{"compound": "4H-SiC", "space_group": "P63mc", "system": "Mn on Si's site, 4H polytype, charge -2, spin 5/2, on the hexagonal site of Si, about C3v symmetry, nucleus: C with 4 Si at 1.87 to 1.91 Å, 4.79 Å from the atom with the most spin, mean of 3 alike", "method": "r2SCAN on HSE06 geometries", "remark": "in a test radical the isotropic part was over 25% off the all-electron value", "isotropic ¹³C hyperfine coupling constant [MHz]": 1.56, "b(¹³C) (where A∥ = a + 2b) [MHz]": 0.23}
{"compound": "cubic diamond (carbon)", "system": "V_C center, charge -2, spin 1, about C3v symmetry, nucleus: C with 4 C at 1.49 to 1.55 Å, 1.49 Å from the atom with the most spin, mean of 3 alike", "method": "DFT-HSE06", "isotropic ¹³C hyperfine coupling constant [MHz]": -10.2, "b(¹³C) (where A∥ = a + 2b) [MHz]": 0.66, "spin density integrated over the atom's Voronoi cell [electrons]": -0.007, "s-orbital spin population in the atom's PAW sphere [electrons]": -0.003, "p-projected spin magnetization within the atom's PAW sphere [electrons]": -0.013}